1. ordered Sn₀.₁Si₀.₄Ge₀.₅ in R3m: DFT (PBE) density of states within about 0.2 eV of the Fermi level 0.064 states/eV per atom